Simulation summary

- In₄Pd₅Zr (space group P4/mmm): PBEsol formation energy from the elements -0.56 eV/atom
- tantalum disulphide (space group R3̄m), Pb-for-Ta substitution, 1/8 substitution: HISS D(E) averaged from about 0.4 eV below to about 0.4 eV above EF 0.354 states/eV per atom
- Y2Ni2Ga (space group Immm), (100) surface, 8.3 Å film: HSE12s calculated energy gap 0.00 eV
- (100)-oriented GaInPSb surface (space group Pmm2), 10.5 Å thick film: HSE06 calculated minimum direct energy gap 1.150 eV
- zinc-blende aluminium arsenide (space group F4̄3m), neutral As interstitial, 54-atom supercell, Al-rich conditions: PBEsol (remark: doubtful) formation energy E_f 4.19 eV
- Ti₂LaBaO₅ (space group P4/mmm), K-for-Ba substitution, 1/4 substitution: r2SCAN+D3(BJ)+SOC D(E) averaged from about 0.4 eV below to about 0.4 eV above EF 0.347 states/eV per atom
- (110)-oriented cobalt ditelluride surface (space group C2/m), 10.0 Å thick film: HSE06 work function 4.90 eV
- Ir₃Ru₃W₂ (space group Pm), neutral Ir vacancy (site 2 of 3), calculated in a cell of 32 atoms: SOGGA11 D(E) averaged from about 0.4 eV below to about 0.4 eV above EF 0.641 states/eV per atom
- ZnHgS₂ (space group Cm): HSE06 formation energy from the elements -0.60 eV/atom
- La4Ge2As (space group I-42d), Ga substituting for Ge, 1 in 8: HSE06 substitutional energy 0.89 eV
- rubidium calcium trichloride (space group R3c), neutral Rb antisite on the Ca site, calculated in a cell of 40 atoms: PBEsol net magnetic moment of the simulation cell (spin only) 0.928 μ_B, largest atomic spin magnetic moment 0.088 μ_B
- WHfN₂ (space group P6̄): r²SCAN V/N 11.5 Å3/atom
- PdRbCsH₂ (space group Cmcm): HSE06 incompressibility 14 GPa
- Ni₅Fe (space group Amm2), neutral Ni vacancy (site 1 of 5), 36-atom supercell, Fe-rich conditions: PET-OMat-S (machine-learned potential) formation energy E_f 1.45 eV
- Sn₂NiCu₃Ag₂ (space group Pm), neutral Ni vacancy, calculated in a cell of 32 atoms: HSE06 D(E) averaged from about 0.4 eV below to about 0.4 eV above EF 0.279 states/eV per atom
- Al₄CuNi (space group P3̄m1): HSE06 calculated energy gap 0.00 eV
- Zr2I5Cl (space group Amm2), Te substituting for I (site 2 of 3), 20% Te: v2-sregTM (remark: doubtful) net magnetic moment of the simulation cell (spin only) 0.497 μ_B, largest atomic spin magnetic moment 0.146 μ_B
- Li4SnSiS6 (space group P1): r²SCAN V/N 20.7 Å3/atom
- CdZn7S6Se2 (space group P1), neutral Zn vacancy (site 7 of 7), 32-atom cell, from the pure elements: PBEsol formation energy E_f 3.83 eV
- VTiMnSe₄ (space group P1), Zr-for-Ti substitution, 1/4 substitution: r2SCAN+rVV10 net magnetic moment of the simulation cell (spin only) 0.000 μ_B, largest atomic spin magnetic moment 4.401 μ_B
- NbHf₂C₃ (space group P3̄m1), Sc-for-Nb substitution, 1/4 substitution: BEEF-vdW D(E) averaged from about 0.4 eV below to about 0.4 eV above EF 0.204 states/eV per atom
- GaY₈P₃Se₄ (space group R3̄m): r2SCAN+D3(BJ)-ATM D(E) averaged from about 0.4 eV below to about 0.4 eV above EF 0.270 states/eV per atom
- AlCu₂Ag (space group Pm), Au-for-Ag substitution (next to 2 Ag, 5 Al and 5 Cu), 25% Au-doped: r²SCAN a-axis length 4.375 angstrom, b lattice parameter 2.898 angstrom, lattice parameter c 9.129 angstrom, average distance from the dopant site to its 12 nearest neighbors 2.746 angstrom, per-atom volume change ΔV/V0 0.015 %
- MgLaCu (space group P-62m), neutral La vacancy, 27-atom cell, from the pure elements: vdW-DF-cx (remark: doubtful: it includes the strain energy of another functional's geometry) formation energy E_f 2.75 eV